Calculated properties

With r²SCAN, we obtain for an O vacancy with added F near the interface of orthorhombic Hf0.5Zr0.5O2(100) on amorphous SiO2 (depth into orthorhombic Hf0.5Zr0.5O2 from interface 1: 0.3 Å) (remark: one site in one model; one charge is only metastable; the same calculation in HSE06 missed its lab check) an E(+1/0) − Ev, orthorhombic Hf0.5Zr0.5O2 of 5.21 eV.